We ran r2SCAN+U on Fe3O2(PO4)2 (P21/c) and found that its magnetic moment is 0.00 μB per atom.
We ran DFT-r2SCAN on Cr2FeIr (Immm, #71) and found that its magnetic moment is 0.00 μB per atom.